Simulation summary

Ca<sub>5</sub>Sn<sub>2</sub> in Cccm by DFT (r2SCAN) -> nearest neighbours (Ca–Sn) 3.14 Å
FeF3 in P6/mmm by r2SCAN+U -> nearest neighbours (Fe–F) 1.93 Å
Ag<sub>5</sub>Pd<sub>3</sub> in Cmmm by DFT (r2SCAN) -> nearest neighbours (Pd–Ag) 2.81 Å, nearest neighbours (Ag–Ag) 2.83 Å
Pr<sub>2</sub>S<sub>6</sub>TbTl<sub>3</sub> in C2/m by r2SCAN+rVV10 -> nearest neighbours (Tb–S) 2.77 Å, nearest neighbours (Pr–S) 2.86 Å, nearest neighbours (Tl–S) 3.20 Å